DFT results

formula & space group & method & remark & mixing enthalpy (reference states: Zn and Ag, both in space group P63/mmc) [meV/atom] \\
\hline
Zn3Ag5 & Amm2 & GGA-PBEsol & doubtful: the cell and its end members may not have kept one structure & -50.26 \\